Calculated properties

compound; symmetry; case; functional; remark; result
In4AlPAs4; Imm2; +1% uniaxial strain along [100]; r²SCAN; -; lowest q = 0 optical phonon frequency ν_opt (minus sign if imaginary) 47.45 cm^-1
Nb2Pd; I4/mcm; -2.4% biaxial strain parallel to (001); WC; without LO-TO splitting; highest phonon wavenumber at q = 0 (without LO–TO splitting) 294 cm^-1
Ir2Co4AlGa5; I4/mmm; -; vdW-DF2; -; net magnetic moment μ 0.1 Bohr magnetons per atom
AcBr2I; Cmcm; +2% strain applied along the [010] axis; GGA-PBEsol; -; static k value 10